Calculated properties

Crystal, Case, Method, Remark, Momentum-transfer cross section (at 100 eV) [Å²], Momentum-transfer cross section (at 300 eV) [Å²], Momentum-transfer cross section (at 1000 eV) [Å²], Momentum-transfer cross section (at 3000 eV) [Å²]
isolated neutral Se–In atom pair, "energy: CM frame, scattering: classical, potential: repulsive part, state: lowest found", scalar-relativistic CCSD(T), not checked against measurements, 4.68, 3.01, 1.70, 0.883